r2SCAN predicts that the (111) surface of GaCo3B (Pm-3m) has a specific surface energy of 2.0 J m-2. r2SCAN gives the (10-13) surface of W2BiS4Cl3 (P312) (remark: may be polar) a specific surface energy of 0.5 J m-2. r2SCAN+U gives the (111) surface of BeV2O4 (P21/c) a specific surface energy of 1.6 J m-2. r2SCAN gives the (0001) surface of Sr2PI (R-3m) (remark: may be polar) a specific surface energy of 0.8 J m-2. r2SCAN+rVV10 gives the (211) surface of SnPb4Au2Pt4Zr4Mg (I-4) (remark: may be polar) a specific surface energy of 1.4 J m-2. r2SCAN predicts that the (010) surface of TaHoO4 (C2/c) has a specific surface energy of 0.8 J m-2. r2SCAN+rVV10 predicts that the (0001) surface of SnCa5S6 (P-3m1) (terminated at a different atomic plane) (remark: may be polar) has a specific surface energy of 2.0 J m-2. r2SCAN+rVV10 gives the (112) surface of Ga2PtIrMg3Li (P-4m2) a specific surface energy of 1.2 J m-2.